According to r2SCAN with semicore states, an O atom (bonded to 1 In, 1 Ga and 1 Zn at 1.88 to 2.06 Å) in amorphous In-Ga-Zn oxide (In:Ga:Zn = 2:1:1) (defect-free, quenched sample 2) (remark: such values missed their lab check; a learned potential made the glass) has a C_Q (e²qQ/h) of ¹⁷O of 3.66 MHz.